DFT results

formula & symmetry & system & theory & remark & result \\
\hline
LuYO$_3$ & P3m1 & - & r2SCAN+U, at the ground state's structure & - & estimated energy separation from the Ce³⁺ 5d state to the conduction band minimum 0.83 eV \\
Ti$_3$Se & Cmcm & Ga at an interstitial site & r²SCAN & with one Se atom pushed out of its site, with the framework broken & binding energy for single-Ga insertion -1.21 eV \\
Ba$_2$Ta$_2$O$_7$ (010) & Cmcm & - & RPBE & - & H$_2$O adsorption energy (RPBE) -0.46 eV \\
TaNbTe4 & P1 & - & r2SCAN+D4 & - & formation energy from the elements -0.49 eV atom⁻¹ \\
Hf2Ga & I4/mcm & (211) surface & r²SCAN & - & surface energy γ 1.95 J/m^2 \\
Co$_7$SnSi$_{16}$ & Fm$\bar{3}$m & - & r²SCAN & - & formation energy from the elements -0.23 eV atom⁻¹ \\
Mg5Ag3 & P4/mmm & interstitial He & r²SCAN & in a cell of 16 atoms & binding energy for single-He insertion -2.07 eV; partial atomic volume of a single added He atom 16.1 Å3 \\
SrGe$_3$ & P6$_3$/mmc & - & r²SCAN & - & ρ 5.36 g/cm3; signed distance to the hull of all other phases (positive above) 132 meV per atom; cohesive energy 3.66 eV atom⁻¹; density of states at the Fermi level 0.34 per eV per atom \\